Formula & Symmetry & Case & Theory & Remark & Result \\
\hline
amorphous InGaZnO4 with a low mass density of 4.75 g cm⁻³ & - & Zn atom (bonded to 4 O; 2.79 Å from the defect) at interstitial H (charge -1; as a hydroxyl; nearest metals Zn at 2.6 Å, In at 2.7 Å, Ga at 2.7 Å, Zn at 2.8 Å and Ga at 2.9 Å) & r2SCAN & such values missed their lab check; a learned potential made the glass; metals trap two of the electrons, and in HSE06 such forms are almost never as stable as charge +1; includes a lasting rearrangement of the glass & C_Q(⁶⁷Zn) -10.8 MHz; asymmetry parameter η of the electric field gradient tensor 0.60 \\
bare (111)-oriented gold surface & - & ordered monolayer of the thiol C10H5F17S (R-SH → RS* + ½ H2, R = 1H,1H,2H,2H-perfluorodecyl), 2.29 molecules/nm², 1 per cell & BEEF-vdW on rev-vdW-DF2 geometries & this kind of calculation missed its lab check; without the metal adatoms that real thiolates bind; such changes were mostly too negative; without the herringbone reconstruction & work function difference (coated minus uncoated) -0.05 eV \\
monoclinic HfO2 & P21/c & interstitial Ni, charge +1, spin 1/2, about Ci symmetry, nucleus: Hf with 7 O at 2.03 to 2.28 Å, 4.72 Å from the atom with the most spin, mean of 2 alike & DD-PBE0 on HSE06 geometries & - & Voronoi atomic spin population ρ -0.001 electrons \\
bare (0001)-oriented ruthenium surface & - & C atom (bonded to 3 H and C) of intact adsorbed EtI, adsorbate coverage of 0.99 per nm² & RPBE ΔSCF on r²SCAN+rVV10 geometries & its lab check passed, but had no case like this; at best metastable, as a reacted form is lower & E_B(C 1s) (E_F = 0, calibrated to one experimental line) 284.82 eV \\
NH adlayer on Si-terminated C54-TiSi2(111) & - & slab area 1.36 × 10⁻¹⁴ cm² per cell & rev-vdW-DF2 & - & work function at an adsorbate density of 0.7 nm⁻² 4.43 eV; q_Bader per adsorbate (average, 0.7 nm⁻²) -1.49 e \\
HCN* on Si-terminated PtSi(011) (setting with b < a < c) & - & - & detailed balance with unit sticking on optB88-vdW//rev-vdW-DF2 & the same calculation in rev-vdW-DF2 missed its lab check on binding energies & base-10 logarithm of the desorption rate constant in s⁻¹ at 200 °C 5.2; base-10 logarithm of the desorption rate constant in s⁻¹ at 300 °C 7.2; base-10 logarithm of the desorption rate constant in s⁻¹ at 400 °C 8.6 \\
HfZrO4 & Cmmm & Al on Zr's site & r2SCAN & - & Al–O nearest-neighbour bond length for charge +1 1.84 Å; displacement of Al from the lattice site in charge state +1 0.29 Å; Al–O nearest-neighbour bond length for charge 0 1.91 Å; displacement of Al from the lattice site in charge state 0 0.11 Å \\
zinc-blende boron arsenide & - & interstitial hydrogen atom, most stable geometry for each charge state & DD-r²SCAN & not checked against measurements & lowest principal value of the force dipole tensor at defect charge q = +1, Fermi level at the top of the valence band (positive when it dilates the crystal) 4.3 eV; elastic dipole tensor, middle principal component, q = +1, E_F at VBM, positive if the defect expands the lattice 4.4 eV; highest principal component of the elastic dipole tensor, P_max (charge state +1, Fermi level at the valence band maximum, positive for expansion of the host) 12.9 eV \\